Formula	Symmetry	System	Theory	Remark	Result
CSe2	Cmce	-	rVV10	-	harmonic mean of the directional hole effective masses 0.631 m_e
triclinic MgPb3TeS2Se	P1	under an applied pressure of 1.5 GPa	GGA-PBEsol	doubtful: the gap is so narrow that the bands may be inverted	harmonic mean of the directional hole effective masses 0.217 m_e
tetragonal GeSe2	P4_12_12	-	GGA-PBEsol	-	harmonic mean of the directional hole effective masses 0.572 m_e; median optical transition energy E_med 3.885 eV
monoclinic Li2HgSiS3Se	Cm	-	GGA-PBEsol	doubtful	harmonic mean of the directional hole effective masses 1.391 m_e
tetragonal CaGa2S4	I4/m	-	GGA-PBEsol	doubtful	harmonic mean of the directional hole effective masses 0.787 m_e
cubic Mg2RuH6	Fm-3m	-	r²SCAN	doubtful	harmonic mean of the directional hole effective masses 7.041 m_e
Na2ZnSiTe4	I-4	at 2 GPa	TASK	-	harmonic mean of the directional hole effective masses 0.484 m_e
C2H6Hg	P21/c	+2.25% shear strain between [001] and [010]	rVV10	doubtful	harmonic mean of the directional hole effective masses 1.944 m_e
rhombohedral NaScAg2Cl6	R3	under an applied pressure of 1.5 GPa	HSE	doubtful: two programs disagree under PBEsol	harmonic mean of the directional hole effective masses 3.575 m_e
hexagonal SnZnSeTe	P6_3mc	-	r²SCAN+rVV10	-	harmonic mean of the directional hole effective masses 0.250 m_e
C6H12N2S4	P-1	-	mTASK	doubtful	harmonic mean of the directional hole effective masses 2.969 m_e
TlInCl6	C2	-2.4% biaxial strain in the (001) plane	PBEsol+D3(BJ)	doubtful	harmonic mean of the directional hole effective masses 2.559 m_e
rhombohedral Mg2ZrSnO6	R3	-	HLE17	doubtful	harmonic mean of the directional hole effective masses 3.274 m_e
orthorhombic In2Al2As3Sb	Fmm2	-	SCAN+rVV10	-	harmonic mean of the directional hole effective masses 0.133 m_e
monoclinic UCd2O5	C2/c	(001) biaxial strain, ε = +2%	GGA-PBEsol	doubtful: two programs disagree under PBEsol	harmonic mean of the directional hole effective masses 2.060 m_e
CsNa2AsO4	I-42m	-	r²SCAN	doubtful	harmonic mean of the directional hole effective masses 1.971 m_e
orthorhombic CTe2	Pbcn	-	rMS-RPBEl	doubtful	harmonic mean of the directional hole effective masses 0.513 m_e
C4H12Cl2PtS2	P21/c	at 1.5 GPa	rVV10	doubtful: two programs disagree under rVV10	harmonic mean of the directional hole effective masses 8.503 m_e
trigonal Mg2PbF6	P-31m	-	mTASK	doubtful	harmonic mean of the directional hole effective masses 1.246 m_e
tetragonal K2MnCl4Br2	I4/mmm	uniaxially strained by +1.2% along [001]	r²SCAN	doubtful	harmonic mean of the directional hole effective masses 1.207 m_e
Rb2GeH5F	I4mm	-	LDA	-	harmonic mean of the directional hole effective masses 0.920 m_e
triclinic C16H2Br2F10N4	P-1	-	r²SCAN+D4	doubtful	harmonic mean of the directional hole effective masses 2.525 m_e
monoclinic Sr2HfPtO6	C2/m	under an applied pressure of 5 GPa	HSE	doubtful	harmonic mean of the directional hole effective masses 2.424 m_e
wolframite-type InVO4	-	under biaxial strain of +2% in the (100) plane, other dimensions fixed	GGA-PBEsol	-	harmonic mean of the directional hole effective masses 1.190 m_e; total energy per atom referenced to zero strain 9.200 meV/atom; average in-plane stress (tensile positive) 6.945 GPa
cubic Cs2KYBr6	Fm-3m	(001) biaxial strain, ε = +2.4%	r²SCAN	doubtful	harmonic mean of the directional hole effective masses 1.929 m_e
rhombohedral ZnIn2SnO6	R3	-	LDA	-	harmonic mean of the directional hole effective masses 1.922 m_e
Tl3SeO4F	I4/mcm	+2.4% uniaxial strain along [001], other dimensions held	GGA-PBEsol	-	harmonic mean of the directional hole effective masses 0.852 m_e; total energy per atom referenced to zero strain 1.042 meV/atom; σ_uniaxial (tensile > 0) 1.128 GPa
NiAs-type MgTe	P63/mmc	-	TASK	-	harmonic mean of the directional hole effective masses 0.388 m_e
C18H14O2Se2	P-1	+3% biaxial strain in the (001) plane, other dimensions held	r²SCAN+D3(BJ)	doubtful	harmonic mean of the directional hole effective masses 1.436 m_e
triclinic InSeO3F	P-1	-	MS-B86bl	-	harmonic mean of the directional hole effective masses 2.754 m_e; median optical transition energy E_med 8.738 eV
SnB2O3F2	P31m	-	LDA	-	harmonic mean of the directional hole effective masses 1.596 m_e; Hill shear modulus 68.06 GPa; VRH Young's modulus 165.1 GPa; stiffness matrix element C11 269.3 GPa; stiffness matrix element C12 75.01 GPa
rhombohedral Y3Sc3Al2N8	R3m	-	r²SCAN+D3(BJ)-ATM	-	harmonic mean of the directional hole effective masses 0.449 m_e